Calculated properties

crystal  symmetry  system  functional  electron affinity (EA) [eV]
HfTeSe₄  C2/m, monoclinic  two-dimensional crystal, 1-layer-thick film  r2SCAN+D3(BJ)  4.55
Sr₄PbS₅(100) slab  I4/mmm, tetragonal  8.4-Å-thick slab  optB86b-vdW  2.77